According to r2SCAN, MgHg₅S₂Te₄ in P3m1 (-1.2% biaxial strain parallel to (0001)) has a lattice constant a of 4.438 Å, a lattice constant c of 22.18 Å, a density of 7.031 g/cm³, a mean distance to the nearest neighbour of 2.702 Å, a shortest distance from Te to its first shell of neighbours of 2.751 Å and a longest distance from Te to its first shell of neighbours of 2.853 Å.